monoclinic CaPO3F (C2/m, #12) | r²SCAN | formation energy: -3.07 eV/atom
WMnP (Pnma) | r²SCAN | maximum on-site magnetic moment: 2.10 Bohr magnetons | magnetization: 0.00 T | modulus of the electron spin polarization P(EF): 0.0 % | energy advantage of parallel spin alignment over the best alternative arrangement: -74 meV per magnetic atom
orthorhombic NiGe | r²SCAN | integrated solar absorptance A_sol of an optically flat surface: 44 % | negative of the ratio of the real to the imaginary part of the permittivity at 633 nm: 0.00 | optical reflectivity at a wavelength of 633 nm: 57 % | visible light transmission (VLT) at 10 nm film thickness: 21 % | 633 nm reflectivity contrast between light polarizations: 12 points | intermediate-to-maximum principal plasma frequency ratio: 0.95
trigonal indium antimonide InSb5 (P-3m1, #164) | r2SCAN+rVV10 | DOS at the Fermi level: 0.496 per eV per atom
cubic SnPo (Fm-3m, #225) | r2SCAN+rVV10 | formation energy: -0.14 eV/atom
cubic calcium silicide Ca2Si (Fm-3m, #225) | r²SCAN | mean atomic volume: 30.6 Å³/atom
tetragonal zirconium zinc germanide ZrZnGe (I4/mmm, #139) | r²SCAN | lowest plasma frequency ωp along any direction: 3.11 eV | maximum plasma frequency over all directions: 4.56 eV | root-mean-square Fermi speed ⟨v_F²⟩^(1/2): 5.56 10⁵ m/s | ρλ product: 17.7 10⁻¹⁶ Ω m² | ρ × λ (best axis): 15.0 10⁻¹⁶ Ω m² | resistivity × electron MFP, worst axis: 27.7 10⁻¹⁶ Ω m²
rhombohedral potassium beryllium antimonide K4BeSb2 (R-3m, #166) | r²SCAN | formation energy: -0.50 eV/atom